First-principles data

Task: estimate the HSE result for the complex formed by Al at the Zn position and a Zn vacancy (Al_Zn–V_Zn) in B4 zinc oxide (charge 0, spin 1/2, about C1 symmetry, nucleus: Zn with 4 O at 1.93 to 2.01 Å, 2.01 Å from the atom with the most spin) (remark: the isotropic part lacks core polarization).
Answer: ⁶⁷Zn isotropic hyperfine interaction A_iso -17.2 MHz and ⁶⁷Zn anisotropic hyperfine constant b (A∥ = a + 2b) 2.12 MHz